Calculated properties

When amorphous Sb-S-Ge (32 at.% S and 19 at.% Ge, balance Sb) is calculated with r2SCAN+rVV10 (remark: a learned potential made the glass; this method failed its lab check; its conductivities tend to be low), the Allen-Feldman thermal conductivity at 100 K is 0.146 W m⁻¹ K⁻¹, the Allen-Feldman thermal conductivity at 150 K is 0.155 W m⁻¹ K⁻¹, the Allen-Feldman thermal conductivity at 200 K is 0.159 W m⁻¹ K⁻¹, the Allen-Feldman thermal conductivity at 250 K is 0.161 W m⁻¹ K⁻¹, the Allen-Feldman thermal conductivity at 400 K is 0.163 W m⁻¹ K⁻¹ and the Allen-Feldman thermal conductivity at 500 K is 0.164 W m⁻¹ K⁻¹.
We ran r2SCAN+rVV10 on amorphous S-Sb (32 at.% Sb, balance S) (remark: a learned potential made the glass) and found that its static dielectric constant is 23.3.
When amorphous zirconium titanium tantalum oxide (Ti/(Zr+Ti+Ta) = 0.25, Ta/(Zr+Ti+Ta) = 0.08) is calculated with r2SCAN+rVV10 (remark: a learned potential made the glass; this method failed its lab check; its conductivities tend to be low), the Allen-Feldman thermal conductivity at 100 K is 0.474 W m⁻¹ K⁻¹, the Allen-Feldman thermal conductivity at 150 K is 0.692 W m⁻¹ K⁻¹, the Allen-Feldman thermal conductivity at 200 K is 0.851 W m⁻¹ K⁻¹, the Allen-Feldman thermal conductivity at 250 K is 0.964 W m⁻¹ K⁻¹, the Allen-Feldman thermal conductivity at 400 K is 1.14 W m⁻¹ K⁻¹ and the Allen-Feldman thermal conductivity at 500 K is 1.20 W m⁻¹ K⁻¹.
We ran r2SCAN+rVV10 on amorphous titanium aluminum lanthanum oxide (Al/(Ti+Al+La) = 0.25, La/(Ti+Al+La) = 0.24) (remark: a learned potential made the glass) and found that its density (d) is 4.459 g/cm³, its E-modulus is 112.777 GPa, its mean coordination of the cations is 5.741, its average bond length d_avg is 2.095 Å and its formation energy relative to the pure elements is -3.432 eV per atom.
We ran HSE06 on a F atom occupying an O site in amorphous LaAlO₃ (site-averaged) (remark: this method failed its lab check; a learned potential made the glass; only 2 of 6 sites gave a value) and found that its effective Hubbard U in charge state 0 is -0.39 eV.
We ran r2SCAN+rVV10 on amorphous Se-Si (13 at.% Si, balance Se) (remark: a learned potential made the glass) and found that its average Born dynamical charge of selenium is -0.34 e and its average Born dynamical charge of silicon is 2.27 e.
We ran r2SCAN+rVV10 on amorphous Sb32Si13Te55 (remark: a learned potential made the glass) and found that its vibrational specific heat (harmonic, T = 100 K) is 0.170 J g⁻¹ K⁻¹, its vibrational specific heat (harmonic, T = 150 K) is 0.192 J g⁻¹ K⁻¹, its vibrational specific heat (harmonic, T = 200 K) is 0.202 J g⁻¹ K⁻¹, its vibrational specific heat (harmonic, T = 250 K) is 0.208 J g⁻¹ K⁻¹, its vibrational specific heat (harmonic, T = 300 K) is 0.212 J g⁻¹ K⁻¹ and its vibrational specific heat (harmonic, T = 400 K) is 0.216 J g⁻¹ K⁻¹.
We ran r2SCAN with HSE06's shift on amorphous Ge-doped SiO₂ (17 cation % Ge) (remark: a learned potential made the glass) and found that its calculated optical gap E_opt from Tauc extrapolation is 6.466 eV and its real part of the refractive index at 633 nm is 1.506.
We ran r2SCAN+rVV10 on amorphous tin silicon gallium oxide (Si/(Sn+Si+Ga) = 0.29, Ga/(Sn+Si+Ga) = 0.26) (remark: a learned potential made the glass) and found that its vibrational specific heat (harmonic, T = 100 K) is 0.187 J g⁻¹ K⁻¹, its vibrational specific heat (harmonic, T = 150 K) is 0.279 J g⁻¹ K⁻¹, its vibrational specific heat (harmonic, T = 200 K) is 0.353 J g⁻¹ K⁻¹, its vibrational specific heat (harmonic, T = 250 K) is 0.411 J g⁻¹ K⁻¹, its vibrational specific heat (harmonic, T = 300 K) is 0.457 J g⁻¹ K⁻¹ and its vibrational specific heat (harmonic, T = 400 K) is 0.519 J g⁻¹ K⁻¹.
We ran r2SCAN+rVV10 on amorphous silicon aluminum titanium oxide (Al/(Si+Al+Ti) = 0.25, Ti/(Si+Al+Ti) = 0.25) (remark: a learned potential made the glass; this method failed its lab check; its conductivities tend to be low) and found that its Allen-Feldman thermal conductivity at 100 K is 0.449 W m⁻¹ K⁻¹, its Allen-Feldman thermal conductivity at 150 K is 0.629 W m⁻¹ K⁻¹, its Allen-Feldman thermal conductivity at 200 K is 0.756 W m⁻¹ K⁻¹, its Allen-Feldman thermal conductivity at 250 K is 0.849 W m⁻¹ K⁻¹, its Allen-Feldman thermal conductivity at 400 K is 1.01 W m⁻¹ K⁻¹ and its Allen-Feldman thermal conductivity at 500 K is 1.07 W m⁻¹ K⁻¹.
When amorphous tantalum silicon zirconium oxide (Si/(Ta+Si+Zr) = 0.25, Zr/(Ta+Si+Zr) = 0.21) is calculated with r2SCAN+rVV10 (remark: a learned potential made the glass; this method failed its lab check; its conductivities tend to be low), the Allen-Feldman thermal conductivity at 100 K is 0.352 W m⁻¹ K⁻¹, the Allen-Feldman thermal conductivity at 150 K is 0.472 W m⁻¹ K⁻¹, the Allen-Feldman thermal conductivity at 200 K is 0.559 W m⁻¹ K⁻¹, the Allen-Feldman thermal conductivity at 250 K is 0.623 W m⁻¹ K⁻¹, the Allen-Feldman thermal conductivity at 400 K is 0.738 W m⁻¹ K⁻¹ and the Allen-Feldman thermal conductivity at 500 K is 0.778 W m⁻¹ K⁻¹.
When amorphous In₂O₃ is calculated with r2SCAN+rVV10 (remark: a learned potential made the glass; this method failed its lab check; its conductivities tend to be low), the Allen-Feldman thermal conductivity at 600 K is 0.899 W m⁻¹ K⁻¹.